1. the reaction cyclo[C(CHCH)CCHCHCH]* + O* → cyclo[C(CHC)CCHCHCH]* + OH* on Rh(211): RPBE//rev-vdW-DF2 (remark: not checked against measurements) ΔE of reaction with adsorbates at infinite separation -0.28 eV
2. Si(100)-(2×1):H with one H per dimer atom, reaction Si-H* + BuPO3H2 → Si-O2P(OH)Bu* + H2 (BuPO3H2 = butylphosphonic acid), 1.18 nm² cell: rev-vdW-DF2//r2SCAN+rVV10 (remark: not checked against measurements) reaction energy from the separated reactants to the adsorbed products -1.06 eV, ΔE, separated reactants → separated products -0.99 eV, by-product desorption energy 0.07 eV
3. OH-terminated amorphous SiO2 (4.1 OH nm⁻²), reaction O-[C3H9Si]* + SiH2(NEt2)2 → O-SiH2(NEt2)* + [C3H9Si]NEt2 (SiH2(NEt2)2 = bis(diethylamino)silane) at a full inhibitor layer of (dimethylamino)trimethylsilane (bound by SiMe3(NMe2) + H* → SiC3H9* + C2H7N; 2.8 per nm²), less one molecule per cell,, 1.45 nm² cell: HSE06-D3(BJ)//r2SCAN+rVV10 (remark: not checked against measurements; one patch of a glass that a learned potential made; the slab has a lower form) reaction energy from the separated reactants to the adsorbed products 0.21 eV, ΔE, separated reactants → separated products 0.11 eV
4. the reaction H2* → 2 H* on Ru(0001) precovered with 7.9 H per nm², 1.02 nm² cell: optB88-vdW//rev-vdW-DF2 (remark: not checked against measurements) ΔE of reaction with adsorbates at infinite separation -0.60 eV
5. the reaction chain-C6* → CCCC* + C2* on Ir(211), chain-C6: a chain of bare carbon atoms: optB88-vdW//rev-vdW-DF2 (remark: not checked against measurements) ΔE of reaction with adsorbates at infinite separation -0.79 eV
6. reaction MoO2(acac)2* + O* → MoO2(acac)* + CH3C(O)2CHC(CH3)O* on Mo(111), acac: acetylacetonate: RPBE//rev-vdW-DF2 (remark: this method puts whole depositions too far uphill) ΔE of reaction with adsorbates at infinite separation -0.52 eV
7. H atom transfer from adsorbed SiHI2 to the Si-terminated C54-TiSi2(111) surface, leaving SiI2*: RPBE//rev-vdW-DF2 (remark: not checked against measurements) ΔE of reaction with adsorbates at infinite separation -0.03 eV
8. reaction W((CH3)3CN)(N(CH3)2)2* → W(N(CH3)2)2* + (CH3)3CN* on W(110): rev-vdW-DF2 (remark: this method puts whole depositions too far uphill) ΔE of reaction with adsorbates at infinite separation -1.22 eV